Ta2AuAl3 in P63/mmc was studied in r2SCAN meta-GGA, where its unscreened plasma frequency equals 2.68 eV, its rms band velocity at the Fermi level equals 4.57 ×10⁵ m/s, its bulk resistivity × electron mean free path equals 32.2 ×10⁻¹⁶ Ω m², its smallest principal plasma frequency equals 2.18 eV, its max. plasma freq. equals 3.46 eV and its ρλ product along the best axis equals 19.7 ×10⁻¹⁶ Ω m². TlInSnBr6 in P312 was studied in HSE06 hybrid DFT, where its calculated E_g (direct) equals 2.87 eV, its calculated band gap with SOC equals 2.37 eV and its calculated smallest direct gap including spin–orbit coupling (SOC) equals 2.70 eV. Within r2SCAN meta-GGA, Ca₂LaCu₂Al₇ in No. 166 is found to have a partial DOS of Ca 3d states at E_F per eV and Ca atom of 0.42, a partial DOS of La 5d states at E_F per eV and La atom of 0.68, a partial DOS of La 4f states at E_F per eV and La atom of 0.078, a partial DOS of Cu 3d states at E_F per eV and Cu atom of 0.072 and a partial DOS of Al 3p states at E_F per eV and Al atom of 0.29. YAgTe₂O₈ in No. 82 was studied in r2SCAN meta-GGA, where its shortest Te–O distance equals 1.83 Å, its shortest Y–O distance equals 2.36 Å and its shortest Ag–O distance equals 2.47 Å.